Computed values

HSE06 on r2SCAN geometries gives an O atom (bonded to 2 In and 1 Zn; 1.82 Å from the defect) at interstitial H (charge -1; as a hydroxyl; nearest metals Zn at 2.5 Å, In at 2.7 Å, In at 2.9 Å, Zn at 3.0 Å and In at 3.4 Å) in low-density a-InGaZnO4 (ρ = 5.24 g/cm³) (remark: such values missed their lab check; a learned potential made the glass; the structure isn't a minimum in HSE06; it may ionize in a larger cell; metals trap two of the electrons, and in HSE06 such forms are almost never as stable as charge +1) a NQCC C_Q for ¹⁷O of 3.83 MHz.
r2SCAN+rVV10 predicts that Y-substituted rutile TiO2 (8-f.u. supercell, 2 Y_Ti, 1 oxygen vacancy) (pseudomorphic (110) film on RuO2, lowest-energy arrangement identified, monoclinic Cm) (remark: not checked against measurements; the rutile cell is partly reconstructed; for one orientation of the dopants) has an Y-site ECoN of 5.8, a maximum displacement d_max of Y from its ideal site of 0.44 Å and a maximum displacement d_max of O from its ideal site of 0.55 Å.
RPBE//r2SCAN+rVV10 predicts that the reaction ZrBr2* + F* + HBr(g) → ZrBr3* + HF(g) at a top Zr atom (originally bonded to already come out onto the surface, 6.4 Å from its site, and has 6 F) on fluorinated monoclinic ZrO2(-111), with 18.0 F per nm² (in a rebuilt form of the surface, 1.33 nm² cell) (remark: not checked against measurements; a state may be metastable; the surface has many rebuilt forms, and lower ones may exist; the surface is metastable, as it has a lower form) has a reaction energy for uptake of the ligand of 0.35 eV.
HISS gives regular In–O bond near the interface between amorphous InGaZnO4 and amorphous SiO2 on top of it (1.8 Å into the amorphous InGaZnO4 from interface 1, total charge 0, reaction: among the atoms of In-O + HF, a step that breaks In-O, In-O, Zn-O, Zn-F, Zn-O and O-H and forms In-O, In-F, Zn-O, Zn-O and O-H) (remark: one path at one site in one model; may include a change elsewhere in the stack; not checked against measurements) a formation energy of the initial state from the neutral site and gas-phase HF of -0.15 eV and a final-state energy on the reaction path, measured from the unreacted neutral site and isolated HF of -0.34 eV.
harmonic transition-state theory on rev-vdW-DF2 predicts that the reaction Ir(MeCp)(chd)* + O* → Ir(MeCp)* + cyclo[CH(O)CHCH2CH2CHCH]* on Ir(111) precovered with 7.4 O per nm² (1.61 nm² cell, chd: 1,3-cyclohexadiene) (remark: this method missed its lab check on clean surfaces' barriers; an adsorbed state may be short-lived; the path may rise further; only an estimate, as no saddle converged; may be too fast, as any rise to the separated fragments isn't counted) has a 200 °C forward rate constant per site at unit coverages, log10(k/s⁻¹) of -1.5, a 300 °C forward rate constant per site at unit coverages, log10(k/s⁻¹) of 1.1 and a 400 °C forward rate constant per site at unit coverages, log10(k/s⁻¹) of 2.8.
LAK on r2SCAN geometries gives an In atom (bonded to 5 O; 2.63 Å from the defect) at interstitial H (charge +1; as a hydroxyl; nearest metals Ga at 2.6 Å, In at 2.6 Å, In at 2.6 Å, In at 3.0 Å and Zn at 3.2 Å) in non-crystalline In–Ga–Zn oxide with [In]:[Ga]:[Zn] = 3:1:1 (remark: such values missed their lab check, which had only other elements; a learned potential made the glass) a ¹¹⁵In quadrupole coupling C_Q (eQV_zz/h) of 241 MHz.
HSE06 on r2SCAN geometries gives an O atom (bonded to 2 In and 2 Ga; 3.35 Å from the defect) at interstitial H (charge -1; as a hydroxyl; nearest metals Ga at 2.5 Å, Ga at 2.5 Å, Ga at 2.7 Å, Ga at 3.0 Å and Ga at 3.1 Å) in non-crystalline In-Ga oxide of metal composition In:Ga = 1:5 (remark: such values missed their lab check; a learned potential made the glass; metals trap two of the electrons, and in HSE06 such forms are almost never as stable as charge +1; includes a lasting rearrangement of the glass) a NQCC C_Q for ¹⁷O of 2.14 MHz.
r2SCAN+rVV10 predicts that a reorganized form of the bare monoclinic HfO2 (001) facet after HBr adsorption to a coverage of 2.8 nm⁻² (1.05 nm² surface cell) has a mean net atomic charge (Bader) before modification, surface Hf that gains 1 added Br neighbors of 2.65 e, a mean atoms-in-molecules (AIM) Bader charge after the modification for surface Hf having 1 added Br in its coordination shell of 2.66 e, an average backbond length to O before the modification for surface Hf bound to 1 of the added Br (intact backbonds only) of 2.077 Å and a mean Hf–O back-bond length after modification, intact back bonds of surface Hf bonded to 1 added Br of 2.119 Å.
ωB97M-V//ωB97X-D3(BJ) predicts that the gas-phase dissociative electron attachment e⁻ + HNO3 → NO2⁻ + OH (parent molecule: nitric acid) (remark: not checked against measurements) has a thermochemical threshold at 0 K of -0.17 eV.
scalar-relativistic CCSD(T) predicts that an isolated neutral O–Sn atom pair (most stable electronic state found, E = 0 for the dissociated atoms) (remark: not checked against measurements) has an interaction energy at a separation of 0.5 Å of 820.3 eV, an interaction energy at a separation of 0.6 Å of 458.5 eV, an interaction energy at a separation of 0.7 Å of 268.6 eV, an interaction energy at a separation of 0.8 Å of 163.8 eV, an interaction energy at a separation of 0.9 Å of 102.8 eV and an interaction energy at a separation of 1 Å of 64.81 eV.
PBE0-D3(BJ) gives the gas-phase reaction Zn(NCO)2 → Zn(NCO) + NCO a Zn-L bond length in the reactant (L = leaving ligand, bound through N) of 1.768 Å, a Wiberg-Mayer bond order to the leaving group (total) of 0.43, a reciprocal of the compliance constant of the bond that breaks of 339 N/m, a q_Bader(LG), reactant (LG = leaving group) of -0.63 e and a bond snapping energy (electronic, unrelaxed fragments) of 436 kJ/mol.
RPBE on PBEsol geometries gives interstitial F at the 1/2⟨111⟩ edge dislocation in W [Im-3m] (Burgers vector 1/2⟨111⟩, line along ⟨112⟩, glide plane (110), one defect per 7.7 Å of line) (remark: the same calculation in r2SCAN missed its lab check) a defect–dislocation interaction energy, with attraction counted as positive of 3.77 eV.
scalar-relativistic r2SCAN gives an isolated neutral Zr–Xe atom pair (lowest electronic state found, unrestricted calculation) an expectation value of the total spin-squared operator S² at r = 0.35 Å of 2.01, an expectation value of the total spin-squared operator S² at r = 0.4 Å of 2.01, an expectation value of the total spin-squared operator S² at r = 0.45 Å of 2.02, an expectation value of the total spin-squared operator S² at r = 0.5 Å of 12.01, an expectation value of the total spin-squared operator S² at r = 0.6 Å of 1.03 and an expectation value of the total spin-squared operator S² at r = 0.7 Å of 0.00.
transition-state theory on rev-vdW-DF2//r2SCAN+rVV10 gives the reaction [C11H19O2]* + Hf(NMe2)4 → NMe2* + [C11H19O2]Hf(NMe2)3* (Hf(NMe2)4 = tetrakis(dimethylamido)hafnium) at a full inhibitor layer of 2,2,6,6-tetramethyl-3,5-heptanedione (enol) (bound by Hthd → C11H19O2* + ½ H2; 1.9 per nm²) on bare Ru(0001) surface (1.57 nm² periodic slab, gas held at 10 Pa) (remark: not checked against measurements; from a constrained structure, not a true saddle; the final products' energy is unknown; with estimated vibrations) a log10 of the net rate per site in s⁻¹ at 150 °C, ignoring competing reactions of -41.4, a log10 of the net rate per site in s⁻¹ at 250 °C, ignoring competing reactions of -34.7 and a log10 of the net rate per site in s⁻¹ at 350 °C, ignoring competing reactions of -30.2.
CCSD(T)//ωB97X-D3(BJ) predicts that the gas-phase dissociative electron attachment e⁻ + AsH2(NEt2) → AsH(NEt2) + H⁻ (remark: not checked against measurements) has a thermochemical threshold at 0 K of 2.10 eV.
rev-vdW-DF2 gives the reaction Ti(N(CH3)2)3* → Ti(N(CH3)2)2* + N(CH3)2* on N/Ti-terminated TiN(100) a d(Ti–N) at the transition state for the bond being cleaved of 3.43 Å, a magnitude of the TS imaginary frequency with the slab atoms held fixed of 150 cm⁻¹, a net charge on the adsorbate at the saddle point (Bader partitioning) of -0.33 e and a ZPE correction to Ea,fwd of -0.06 eV.
DFT-LDA predicts that Ga-doped wurtzite AlN with Ga on 83.3% of cation sites (stress-free, Ga40Al8N48 SQS supercell, one configuration) has a static dielectric tensor component ε11 = ε22 at constant strain (3 ∥ c) of 9.41 and an εzz (static, z ∥ c) at constant strain of 10.42.
r2SCAN+rVV10 gives rock salt Al0.67Sc0.33N with La on 4.17% of the cation sites (stress-free, one quasi-random Al30Sc16La2N48 cell) an effective coordination of N atoms of 5.5 and a mean bond length of nitrogen atoms of 2.114 Å.
r2SCAN+rVV10//rev-vdW-DF2 gives the reaction CH2C(O)CHC(CH2)O* → CH2C(O)CHC(CH)O* + H* on Mo(321) (remark: not checked against measurements) a reaction energy with each species adsorbed separately of -0.85 eV.
ωB97M-V//ωB97X-D3(BJ) gives gaseous B(NHMe)2 (name: bis(methylamido)boron) (remark: not checked against measurements) an IE_ad of 5.22 eV.
ωB97M-V//ωB97X-D3(BJ) predicts that the gas-phase dissociation RuBr(CO)2⁺ → Ru(CO)2 + Br⁺ (remark: not checked against measurements) has an energy of dissociation at 0 K of 6.56 eV.
scalar-relativistic LDA predicts that an isolated neutral Na–Te atom pair (most stable electronic state found, E = 0 for the dissociated atoms) (remark: not checked against measurements) has an interaction energy at a separation of 0.25 Å of 6272.3 eV, an interaction energy at a separation of 0.3 Å of 4159.3 eV, an interaction energy at a separation of 0.35 Å of 2901.0 eV, an interaction energy at a separation of 0.45 Å of 1487.0 eV, an interaction energy at a separation of 0.5 Å of 1094.2 eV and an interaction energy at a separation of 0.6 Å of 632.0 eV.
transition-state theory on optB88-vdW//r2SCAN+rVV10 gives the reaction O-H* + Si(nPr)(OMe)3 → O-Si(nPr)(OMe)2* + MeOH (Si(nPr)(OMe)3 = trimethoxy(propyl)silane) on amorphous WO3 with an OH density of 4.1 nm⁻², as a model of native W oxide (1.46 nm² periodic slab, gas held at 10 Pa) (remark: r2SCAN+rVV10 missed its lab check on sticking probabilities; a higher saddle may lie on the way; an upper limit; no saddle was found; one patch of a glass that a learned potential made) a log10 of the net rate per site in s⁻¹ at 150 °C, ignoring competing reactions of 4.3, a log10 of the net rate per site in s⁻¹ at 250 °C, ignoring competing reactions of 4.3, a log10 of the net rate per site in s⁻¹ at 350 °C, ignoring competing reactions of 4.2 and a log10 of the net rate per site in s⁻¹ at 450 °C, ignoring competing reactions of 4.2.
HSE06 ΔSCF on r2SCAN+rVV10 geometries gives a Cl atom (bonded to Si of the surface) of reacted SiCl4 (split into Cl3Si (on N and Si) and Cl (on Si)) on clean (0001) surface of β-Si3N4 (areal coverage of 0.67 per square nanometer) (remark: not checked against measurements; the surface is metastable, as it has a lower form; other products may be lower) a chemical shift ΔEb of the chlorine 2p3/2 binding energy relative to chlorine bonded to silicon in SiCl4 vapour of -1.78 eV.